Simulation summary

| Crystal | Case | Method | Remark | log10 of the defect diffusivity perpendicular to [111̄] in cm²/s at 300 °C |
|---|---|---|---|---|
| single molybdenum atom adsorbed on the Si-terminated (112) facet of C11b-structured MoSi₂ | top atoms shifted to the lowest form found in the cut's own cell | RPBE + transition-state theory with r²SCAN vibrations | the same calculation in r2SCAN missed its lab check on pure metals' adatoms; a lower path may exist; may depend on the cell's size; uses lower magnetic states in which it wasn't relaxed; this form of the face wouldn't be stable in equilibrium | -14.1 |